First-principles data

B4 zinc oxide, S substituting for O adjacent to Ag substituting for Zn, charge 0, spin 1/2, about C3v symmetry, nucleus: Zn with 4 O at 1.95 to 2.01 Å, 2.95 Å from the atom with the most spin, mean of 3 alike
functional: r²SCAN on HSE06 geometries
eQV_zz/h (⁶⁷Zn): -6.17 MHz
spin-up minus spin-down electron count in the atom's Voronoi cell: 0.002 electrons

bixbyite indium oxide (No. 206), Zr substituting for In adjacent to Zn substituting for In, charge +1, spin 1/2, on the In site with 6 O at a mean 2.19 Å and the In site with 6 O at a mean 2.19 Å, about C1 symmetry, nucleus: Zn with 5 O at 2.05 to 2.18 Å, part of the defect, 2.67 Å from the atom with the most spin
functional: r²SCAN on HSE06 geometries
eQV_zz/h (⁶⁷Zn): -16.3 MHz
spin-up minus spin-down electron count in the atom's Voronoi cell: 0.007 electrons

corundum (alumina), Zn substituting for Al adjacent to Hf substituting for Al, charge +1, spin 1/2, about C1 symmetry, nucleus: Zn with 6 O at 1.91 to 2.19 Å, part of the defect, 1.95 Å from the atom with the most spin
functional: r²SCAN on HSE06 geometries
remark: HSE06, which gave the structure, may spread the hole too far
eQV_zz/h (⁶⁷Zn): 34.1 MHz
spin-up minus spin-down electron count in the atom's Voronoi cell: 0.119 electrons

rutile tin dioxide, Zn substituting for Sn adjacent to N substituting for O, charge +2, spin 1/2, about C1 symmetry, nucleus: Zn with 3 O at 1.86 to 1.91 Å and 1 N at 2.17 Å, part of the defect, 2.17 Å from the atom with the most spin
functional: HSE06
eQV_zz/h (⁶⁷Zn): 39.0 MHz
asymmetry parameter of the electric-field-gradient (EFG) tensor: 0.08
spin-up minus spin-down electron count in the atom's Voronoi cell: 0.031 electrons
s contribution to the site's PAW-sphere spin magnetisation: 0.001 electrons
spin-up minus spin-down p occupation in the atom's PAW sphere: 0.013 electrons
d contribution to the site's PAW-sphere spin magnetisation: 0.018 electrons

wurtzite AlN (P63mc), Mg on Al's site next to Zn on Al's site, charge 0, spin 1, about Cs symmetry, nucleus: Zn with 4 N at 1.93 to 2.13 Å, part of the defect, 2.06 Å from the atom with the most spin
functional: DD-PBE0 on HSE06 geometries
eQV_zz/h (⁶⁷Zn): -40.4 MHz
spin-up minus spin-down electron count in the atom's Voronoi cell: 0.103 electrons